1. CaZnGa<sub>2</sub>Al (space group I-4m2, tetragonal), +3% (001) biaxial strain, out-of-plane dimension fixed: HSE06 DOS near E<sub>F</sub> (about ±0.2 eV) 0.195 states/eV per atom, total energy per atom referenced to zero strain 15.78 meV/atom, mean in-plane stress (negative in compression) 3.930 GPa
2. TaRu2In (space group Fm-3m): BEEF-vdW DOS near E<sub>F</sub> (about ±0.2 eV) 0.159 states/eV per atom, average electron speed at the Fermi level 2.625 10⁵ m/s
3. ordered Zr<sub>0.5</sub>Ti<sub>0.25</sub>Hf<sub>0.25</sub>N (space group I4/mmm, tetragonal): mBEEF DOS near E<sub>F</sub> (about ±0.2 eV) 0.353 states/eV per atom
4. BaPtZn<sub>2</sub>Sn (space group I4mm, tetragonal): PBEsol DOS near E<sub>F</sub> (about ±0.2 eV) 0.468 states/eV per atom, Voigt–Reuss–Hill shear modulus 20.29 GPa, E<sub>Hill</sub> 55.50 GPa, elastic stiffness constant C<sub>11</sub> 115.5 GPa, elastic stiffness constant C<sub>12</sub> 26.26 GPa, elastic stiffness constant C<sub>13</sub> 62.93 GPa
5. Sn<sub>2</sub>AsS (space group R-3m, rhombohedral), under uniaxial strain of -1.2% in the [11-20] direction: PBEsol DOS near E<sub>F</sub> (about ±0.2 eV) 0.518 states/eV per atom, average electron speed at the Fermi level 6.798 10⁵ m/s, total energy per atom referenced to zero strain 0.318 meV/atom, uniaxial stress σ (positive in tension) -0.513 GPa
6. MgPbCdCuTe<sub>4</sub> (space group P2/m, monoclinic): r²SCAN DOS near E<sub>F</sub> (about ±0.2 eV) 0.457 states/eV per atom
7. HfTi<sub>2</sub>O (space group Cmmm, orthorhombic): r²SCAN DOS near E<sub>F</sub> (about ±0.2 eV) 0.472 states/eV per atom, average electron speed at the Fermi level 3.641 10⁵ m/s
8. MoNi (space group Pmma): WC DOS near E<sub>F</sub> (about ±0.2 eV) 0.908 states/eV per atom, average electron speed at the Fermi level 3.194 10⁵ m/s